PBEsol on r2SCAN+rVV10 geometries run on SrTiO₃ in the perovskite structure with 4 Bi and 4 Sc substituting for Sr and Ti, respectively, per 8 f.u., one SQS supercell, zero stress, Cc symmetry, a_pc ≤ b_pc ≤ c_pc (remark: not checked against measurements) finished: average Born effective charge of O along the a axis = -2.88 e, average Z*_bb(O) = -2.79 e, mean Z*_cc(O) = -2.79 e